First-principles data

Task: estimate the r2SCAN+rVV10 result for C<sub>3</sub>H<sub>3</sub>InO<sub>6</sub> (indium formate) (space group No. 173).
Answer: basal-plane hole effective mass 24 m0 and c-axis hole effective mass 5.4 m0

Task: estimate the r2SCAN+rVV10 result for C<sub>13</sub>H<sub>15</sub>N<sub>2</sub>O<sub>5</sub>PS (space group No. 2).
Answer: m<sub>h</sub> at 3° to [100] 2.3 m0 and hole effective mass at 10° from the normal to the ac plane 12 m0

Q: What does r²SCAN give for Lu2TiO5 (space group Pnma)?
A: The b-axis hole effective mass is 1.5 m0, the c-axis hole effective mass is 1.6 m0 and the m<sub>h</sub>* (∥ a) is 26 m0.

Q: What does r²SCAN give for CsMgH<sub>3</sub> (space group No. 59)?
A: The m<sub>h</sub>* (∥ a) is 1.2 m0, the b-axis hole effective mass is 1.7 m0 and the c-axis hole effective mass is 5.2 m0.

Task: estimate the r2SCAN+rVV10 result for K<sub>3</sub>Tl<sub>3</sub>HgBr<sub>8</sub> (space group No. 166).
Answer: basal-plane hole effective mass 2.7 m0 and c-axis hole effective mass 0.67 m0

Task: estimate the r²SCAN result for La(SO4)Cl (space group P21/c).
Answer: m<sub>h</sub>* (∥ a) 1.1 m0, effective mass of holes along c* 9.3 m0 and b-axis hole effective mass 11 m0

Q: What does r2SCAN+rVV10 give for Rb2Li2GeS4 (space group C2/c)?
A: The m<sub>h</sub> at 10° to [100] is 1.4 m0 and the hole eff. mass (10° from ab-plane normal) is 4.8 m0.

Q: What does r2SCAN+rVV10 give for CsCaHCl<sub>2</sub> (space group No. 123)?
A: The basal-plane hole effective mass is 2.2 m0 and the c-axis hole effective mass is 0.46 m0.

Task: estimate the r²SCAN result for TlCu<sub>2</sub>O<sub>4</sub> (space group No. 15).
Answer: hole eff. mass (20° from ab-plane normal) 2.6 m0, b-axis hole effective mass 3.9 m0 and m<sub>h</sub> at 20° to [100] 11 m0

Task: estimate the r2SCAN+U result for NiCrF<sub>6</sub> (space group No. 148).
Answer: basal-plane hole effective mass 17 m0 and c-axis hole effective mass 12 m0

Task: estimate the r²SCAN result for ZnNbO3F (space group C2/m).
Answer: hole band mass in a direction inclined at 4° to [001] 1.8 m0, m<sub>h</sub> at 4° to the (100) plane normal 12 m0 and b-axis hole effective mass 35 m0

Task: estimate the r2SCAN+U result for KCe<sub>2</sub>Cl<sub>4</sub>F<sub>3</sub> (space group No. 65).
Answer: m<sub>h</sub>* (∥ a) 32 m0

Q: What does r2SCAN+rVV10 give for C<sub>11</sub>H<sub>12</sub>Cl<sub>2</sub>N<sub>6</sub>O (space group No. 2)?
A: The hole eff. mass (11° from [1−10]) is 6.2 m0, the hole eff. mass (11° from ab-plane normal) is 23 m0 and the hole eff. mass (11° from [110]) is 50 m0.

Task: estimate the r2SCAN+rVV10 result for RbMnAs (space group P4/nmm).
Answer: basal-plane hole effective mass 0.55 m0

Q: What does r2SCAN+rVV10 give for LuAuS2 (space group P63/mmc)?
A: The basal-plane hole effective mass is 0.65 m0 and the c-axis hole effective mass is 0.40 m0.

Task: estimate the r2SCAN+rVV10 result for V<sub>2</sub>Te<sub>3</sub> (space group No. 12).
Answer: b-axis hole effective mass 0.22 m0, m<sub>h</sub> at 2° to [100] 2.5 m0 and hole eff. mass (2° from ab-plane normal) 16 m0

Q: What does r2SCAN+rVV10 give for Sr<sub>2</sub>TeI<sub>2</sub> (space group No. 164)?
A: The basal-plane hole effective mass is 1.1 m0 and the c-axis hole effective mass is 6.1 m0.

Q: What does r2SCAN+U give for Li<sub>2</sub>VOF<sub>4</sub> (space group No. 9)?
A: The m<sub>h</sub> at 2° to [100] is 31 m0.

Task: estimate the r²SCAN result for Ca<sub>2</sub>GaIrO<sub>6</sub> (space group No. 12).
Answer: m<sub>h</sub> at 17° to the (100) plane normal 2.5 m0, hole band mass in a direction inclined at 17° to [001] 4.1 m0 and b-axis hole effective mass 5.9 m0

Task: estimate the r2SCAN+rVV10 result for RbAg<sub>2</sub>Cd<sub>2</sub>Cl<sub>7</sub> (space group No. 139).
Answer: basal-plane hole effective mass 0.50 m0

Task: estimate the r²SCAN result for SrMn<sub>2</sub>S<sub>4</sub> (space group No. 43).
Answer: c-axis hole effective mass 1.2 m0, b-axis hole effective mass 1.6 m0 and m<sub>h</sub>* (∥ a) 1.9 m0

Q: What does r2SCAN+rVV10 give for Al2Te5 (space group I4/m)?
A: The basal-plane hole effective mass is 0.46 m0 and the c-axis hole effective mass is 1.8 m0.

Q: What does r2SCAN+rVV10 give for C<sub>11</sub>H<sub>10</sub>Cl<sub>2</sub>N<sub>2</sub>O<sub>9</sub> (space group No. 18)?
A: The m<sub>h</sub>* (∥ a) is 15 m0 and the c-axis hole effective mass is 43 m0.

Task: estimate the r²SCAN result for TlY(SO<sub>4</sub>)<sub>2</sub> (space group No. 164).
Answer: basal-plane hole effective mass 5.1 m0 and c-axis hole effective mass 8.7 m0

Task: estimate the r2SCAN+rVV10 result for C10H8Cl2CuN2 (space group P-1).
Answer: hole eff. mass (5° from [111]) 2.2 m0 and hole eff. mass (12° from [1−11]) 5.9 m0

Q: What does r²SCAN give for LiTaO<sub>3</sub> (lithium tantalate) (space group No. 62)?
A: The m<sub>h</sub>* (∥ a) is 1.4 m0, the c-axis hole effective mass is 4.5 m0 and the b-axis hole effective mass is 13 m0.

Q: What does r²SCAN give for BiScTeO<sub>6</sub> (space group No. 163)?
A: The basal-plane hole effective mass is 0.73 m0 and the c-axis hole effective mass is 0.54 m0.

Task: estimate the r²SCAN result for Rb<sub>2</sub>ZnCl<sub>2</sub>F<sub>2</sub> (space group No. 139).
Answer: basal-plane hole effective mass 2.9 m0 and c-axis hole effective mass 39 m0

Task: estimate the r2SCAN+rVV10 result for C22H20CuN4O6 (space group P-1).
Answer: hole eff. mass (2° from [1−10]) 21 m0

Task: estimate the r2SCAN+U result for CoAl<sub>2</sub>TeO<sub>8</sub> (space group No. 65).
Answer: b-axis hole effective mass 1.4 m0, m<sub>h</sub>* (∥ a) 1.6 m0 and c-axis hole effective mass 1.8 m0

Q: What does r²SCAN give for Sr<sub>3</sub>Al<sub>2</sub>N<sub>4</sub> (space group No. 52)?
A: The c-axis hole effective mass is 2.3 m0, the m<sub>h</sub>* (∥ a) is 4.9 m0 and the b-axis hole effective mass is 7.9 m0.

Q: What does r²SCAN give for La<sub>3</sub>YN<sub>4</sub> (space group No. 13)?
A: The hole eff. mass (3° from [101]) is 0.51 m0, the b-axis hole effective mass is 0.54 m0 and the hole eff. mass (3° from [10−1]) is 1.9 m0.